[MACE-MPA-0 (machine-learned potential)] Ba₂AgAuSb₂ (P6̄m2): V/N = 32 Å3/atom